## Ag3LaGa2O6 (space group C2/m)
HSE results
mean atomic volume: 14.0 Å³ per atom

## AuTlBr4 (space group C2/m), sheet, 2 layers
HSE results
EA: 5.58 eV

## AgAl5 (space group P4/mmm), Sn atom occupying an Al lattice site (Sn_Al) (site 1 of 3), 1 of 20 replaced
GGA-PBEsol results
remark: doubtful
D(E) averaged from about 0.4 eV below to about 0.4 eV above EF: 0.357 states/eV per atom

## ScNi7 (space group P-6m2), neutral Ni vacancy (V_Ni) (site 2 of 3), 24-atom cell, Sc-rich growth conditions
GGA-PBEsol results
defect formation energy: 1.02 eV

## Ag5Cu (space group P4/mmm)
r²SCAN results
lattice parameter along the a axis: 2.887 Å
cell length c: 11.75 Å
ρ_calc: 10.23 g/cm3
mean nearest-neighbour (NN) spacing: 2.784 Å
minimum distance between any two atoms: 2.682 Å

## BaLa2Co (space group P-3m1)
AM05 results
D(E) averaged from about 0.2 eV below to about 0.2 eV above EF: 1.045 states/eV per atom
mean carrier speed at the Fermi energy: 2.548 10⁵ m/s

## Zr4PtGa3 (space group Pmm2), Au atom occupying a Pt lattice site (Au_Pt), 1 of 4 replaced
r²SCAN results
lattice parameter along the a axis: 3.896 Å
b: 3.872 Å
cell length c: 10.31 Å
average distance from the dopant site to its 9 nearest neighbors: 2.885 Å
relative change in volume per atom: 0.577 %

## ZrAuInSn (space group Pmmm), neutral In vacancy (V_In), 32 atoms per supercell
r²SCAN results
D(E) averaged from about 0.4 eV below to about 0.4 eV above EF: 0.392 states/eV per atom

## CdZnTe2 (space group Pmc2_1), (010)-oriented surface, 7.7 Å thick layer
DFT-LDA results
theoretical energy band gap: 1.55 eV

## Sc8TeS3 (space group I4mm)
v2-sregTM results
theoretical energy band gap: 0.00 eV

## LaZn4 (space group Cmcm), (110)-oriented surface, 15.9 Å thick layer
HSE results
vacuum work function: 3.50 eV

## LiTl2TiCl6, thin (10-10)-oriented layer, thickness t ≈ 12 Å (ordered-cell indices), Br substitution at the outermost Cl sites
GGA-PBEsol results
D(E) averaged from about 0.2 eV below to about 0.2 eV above EF: 0.616 states/eV per atom
spin polarization near the Fermi level: 100 %
largest atomic spin magnetic moment: 0.807 μ_B